Within DFT-r2SCAN, the $\mathrm{B_{Si}}$–$\mathrm{Li_{i}}$ pair in α-quartz silica (space group P3$_2$21) (0 charge state, C1 symmetry, close to C2) is found to have a mean B–O distance (defect B to 2 O neighbours) of 1.438 Å and a net spin magnetic moment of 0 μ_B.
oxygen interstitial in a-Ga$_2$O$_3$ (site where the 0 charge state forms a peroxide anion, each O coordinated to two Ga, at 2.07 and 2.08 Å for one O and 1.92 and 1.96 Å for the other) was studied in DFT-r2SCAN (remark: a learned potential made the glass; not checked against measurements, and a related check on crystals missed; one site in one model), where its ε(-2/0) − E$_v$ equals 1.10 eV.
The reaction HfCl4 → HfCl3* + Cl* at a full inhibitor layer of 1-hexyne (bound by BuCCH → C6H9* + ½ H2; 6.3 per nm²) on bare (0001) face of ruthenium (lateral cell area 1.57 nm², under 10 Pa of gas) was studied in transition-state theory on r2SCAN+rVV10 (remark: not checked against measurements; from a constrained structure, not a true saddle; the final products' energy is unknown; the inhibitors move aside, over an unknown barrier; with estimated vibrations), where its log10 of net reaction events per site per second at 150 °C, disregarding competing reactions equals -73.2, its log10 of net reaction events per site per second at 250 °C, disregarding competing reactions equals -59.4 and its log10 of net reaction events per site per second at 350 °C, disregarding competing reactions equals -49.9.
Within binary-encounter-Bethe (BEB) theory on Hartree-Fock orbitals with an ωB97M-V threshold, gaseous Sn(tBu) (name: (tert-butyl)tin) (remark: not checked against measurements) is found to have an electron-impact total ionization cross section (TICS) at 50 eV of 15.4 Å², an electron-impact total ionization cross section (TICS) at 70 eV of 15.7 Å², an electron-impact total ionization cross section (TICS) at 100 eV of 14.7 Å², an electron-impact total ionization cross section (TICS) at 200 eV of 11.2 Å², an electron-impact total ionization cross section (TICS) at 500 eV of 6.34 Å² and an electron-impact total ionization cross section (TICS) at 1000 eV of 3.79 Å².
the aqueous cleavage of the Si-As bond of Si(OH)3-AsH2 (a cluster model of arsenic-doped silicon) by F⁻ (associative attack at 1 molar etchant, with 3 more water molecules included explicitly) was studied in ωB97M-V/C-PCM//B3LYP-D4 (remark: this method missed its lab check; in ωB97M-V/SMD it lies below a neighboring minimum, so is no barrier from that side), where its ΔG of TS2 vs. separated reactants (Si–As cleavage, 25 °C) equals 11.7 kJ/mol.
the reaction Ti(HN(CH3)2)(NH2)* → Ti(NH2)* + HN(CH3)2* on N/Ti-terminated TiN(100) was studied in optB88-vdW//rev-vdW-DF2 (remark: this method puts whole depositions too far uphill), where its ΔE$_r$ (each adsorbed species calculated separately) equals 0.37 eV.
the isolated neutral Sc–Mo diatomic system (lowest state found, classical two-body scattering using the repulsive portion of V(R), COM collision energy) was studied in scalar-relativistic PBE0 (remark: not checked against measurements), where its σ$_m$ at 100 eV equals 3.79 Å², its σ$_m$ at 300 eV equals 2.40 Å², its σ$_m$ at 1000 eV equals 1.31 Å² and its σ$_m$ at 3000 eV equals 0.652 Å².
Within scalar-relativistic r2SCAN, the isolated neutral S–Hg diatomic system (lowest state found, φ defined by V(r) = (Z_1Z_2e²/4πε_0r)φ(r)) (remark: not checked against measurements) is found to have a Coulomb screening factor for atoms 1.3 Å apart of 0.00258, a Coulomb screening factor for atoms 1.4 Å apart of 0.00176, a Coulomb screening factor for atoms 1.5 Å apart of 0.00117, a Coulomb screening factor for atoms 1.6 Å apart of 0.000737, a Coulomb screening factor for atoms 1.8 Å apart of 0.000225 and a Coulomb screening factor for atoms 2 Å apart of 1.79e-06.
the aqueous oxidation of the Si-H bond of Si(OSiH3)3-H (a cluster model of silicon's native oxide) by H2O2 with H3O⁺ (multi-step oxidation pathway, 3 extra explicit waters, 1 mol L⁻¹ pre-associated etchant) was studied in ωB97M-V/C-PCM//B3LYP-D4 (remark: this method missed its lab check; the change with temperature is unreliable), where its log10 of the Eyring rate constant per bond (s⁻¹) at 80 °C and 1 M preassociated etchant equals -7.0.
Within optB88-vdW//rev-vdW-DF2, the reaction Rh(acac)(CO)* → Rh(CO)* + acac* on Si-terminated MnP-type RhSi(011) (axes b < a < c) (acac: acetylacetonate) (remark: this method puts whole depositions too far uphill) is found to have a ΔE$_r$ (each adsorbed species calculated separately) of 0.03 eV.
the gas-phase reaction MoCl4(OH) → MoCl3(OH) + Cl was studied in PBE0-D3(BJ), where its initial-state Mo-Cl bond length for the ligand that is lost equals 2.321 Å, its overall Wiberg-Mayer bond order between the leaving ligand and the rest of the complex equals 0.79, its reciprocal of the compliance constant of the bond that breaks equals 183 N/m, its q$_{Bader}$(LG), reactant (LG = leaving group) equals -0.52 e and its D$_e$ (frozen fragment geometries) equals 277 kJ/mol.
Within DFT-PBEsol, Ca/Hf co-substituted wurtzite AlN with cation-site fractions of 25% Ca and 25% Hf (zero stress, single Al$_{24}$Ca$_{12}$Hf$_{12}$N$_{48}$ SQS, homogeneous polarization switching via the nonpolar h-BN-like phase) (remark: not checked against measurements) is found to have an energy barrier to polarisation reversal, ΔE$_b$ of 70.9 meV per formula unit, a relative energy of the reversed state (initial state = 0, dopants not redistributed) of -9.9 meV per formula unit and a half of the polarisation reversal 2P_s along the c-axis of 93.2 μC/cm2.